According to r2SCAN+rVV10, NdZnPO [R-3m] (remark: 4f levels left out) has a calculated band gap E_g of 1.5 eV.
At the DD-RSH-CAM with spin-orbit coupling level, cuprite Cu2O shows a calculated band gap E_g of 2.2 eV. Measurements on Cu2O (Pn-3m) find a band gap of 2.2 eV (0 K).
According to HSE06, Sc3Bi2Te [C2/m] has a calculated band gap E_g of 0.0 eV.
According to r2SCAN+rVV10, Bi3InS6 [P21/m] (treated as non-magnetic) has a calculated band gap E_g of 1.5 eV.
According to HSE06, BaSiO3 [P21/c] has a calculated band gap E_g of 6.5 eV.
At the HSE06 level, Ba2CuO2Br [R-3m] shows a calculated band gap E_g of 3.8 eV.
According to HSE06, Tl3UF7 [Cm] has a calculated band gap E_g of 3.3 eV.
At the HSE06 level, In6TeO12 [R-3] shows a calculated band gap E_g of 2.9 eV.